Ir3Rh3Pt2Al8 [#42] (ordering with Fmm2 symmetry, 71% of pairs unlike) was studied in r2SCAN+SOC (remark: doubtful: it includes the strain energy of another functional's geometry), where its energy relative to the Fmm2 order with 57% unlike pairs equals -5.396 meV/atom.